DFT results

SiO2 on the polar faces of 4H-SiC (model 3), C atom (bonded to 4 Si at 1.87 to 1.89 Å; 4.9 Å from the defect's centre; 3.9 Å into the 4H-SiC from the interface at the Si face (0001) of 4H-SiC) at interstitial H (charge -1; 7.0 Å into the 4H-SiC from the interface at the C face (000-1) of 4H-SiC) in a stack by PBEsol ΔSCF on HSE06 geometries (remark: atoms' shifts narrowly missed their lab check; one small model of the interface) → change in the same atom's C 1s binding energy on introducing the defect -0.30 eV, initial-state contribution to the C 1s core-level shift relative to the same atom without the defect -0.30 eV, final-state component of the C 1s CLS vs. the same atom in the defect-free cell 0.00 eV